Simulation summary

HSE predicts that monoclinic AgSnMnTe₃(010) surface in P2₁/m (8.1 Å slab) has an electronic density of states near the Fermi level (within about 0.2 eV) of 0.207 states/eV per atom, a spin polarisation near the Fermi level of 98.16 % and a maximum atom-resolved spin moment of 4.292 μ_B.